Calculated properties

Formula, Space group, Case, Method, Result
Nb2Ni, I4/mcm, -, r2SCAN meta-GGA, phonon-limited resistivity at 300 K 58.0 μΩ cm
Al2SeS2, I41md, holes, HSE06 with spin–orbit coupling, Seebeck coefficient at 600 K (doping 1e+18 per cm³) 769 μV/K; Seebeck coefficient at 600 K (doping 1e+19 per cm³) 571 μV/K; Seebeck coefficient at 600 K (doping 1e+20 per cm³) 373 μV/K; Seebeck coefficient at 600 K (doping 1e+21 per cm³) 178 μV/K
ferroelectric orthorhombic zirconia, -, -, r2SCAN meta-GGA, largest shear thickness coupling k2 2.5 %; largest clamped film e31f 1.54 C/m²; largest harvesting figure 9.5 GPa
TbNiC2, Amm2, -, r2SCAN meta-GGA, plasma energy (a) 4.5 eV; plasma energy (b) 2.5 eV; plasma energy (c) 1.9 eV
Ca3SeS2, Immm, -, r2SCAN meta-GGA, strongest infrared line 221 cm-1; strongest infrared line's intensity 765 km/mol; total infrared intensity 2406 km/mol; highest polar longitudinal frequency 329 cm-1
NaLa(SO4)2 (sodium lanthanum sulfate), P-1, -, r2SCAN meta-GGA, highest polar longitudinal frequency 1253 cm-1
Ca2WO5, C2, electron carriers, r2SCAN with spin–orbit coupling, Seebeck coefficient at 300 K (doping 1e+18 per cm³) -653 μV/K; Seebeck coefficient at 300 K (doping 1e+19 per cm³) -456 μV/K; Seebeck coefficient at 300 K (doping 1e+20 per cm³) -265 μV/K; Seebeck coefficient at 300 K (doping 1e+21 per cm³) -107 μV/K
VO(AsO4) (vanadyl arsenate), Pnma, p-type transport, HSE06 with spin–orbit coupling, highest power factor over relaxation time (300 K) 13 ×10¹⁰ W/(m K² s); highest power factor over relaxation time (600 K) 23 ×10¹⁰ W/(m K² s); highest power factor over relaxation time (900 K) 28 ×10¹⁰ W/(m K² s)
InB5O8(OH)2, C2, electrons, r2SCAN with spin–orbit coupling, Seebeck coefficient at 900 K (doping 1e+18 per cm³) -685 μV/K; Seebeck coefficient at 900 K (doping 1e+19 per cm³) -487 μV/K; Seebeck coefficient at 900 K (doping 1e+20 per cm³) -291 μV/K; Seebeck coefficient at 900 K (doping 1e+21 per cm³) -110 μV/K
Cu2ScO4, C2/c, temp. 600 K, r2SCAN meta-GGA, cubic forces at classical thermal displacements percent of harmonic 23; four phonon percent of heat carrying phonons scattering 6; tunnelling percent of conductivity 10
Ni3V2O8, Cmce, -, PBEsol+U, highest polar longitudinal frequency 922 cm-1
Er4Sb3, I-43d, -, r2SCAN meta-GGA, phonon energy below which half of the resistivity at 77 K lies 8.8 meV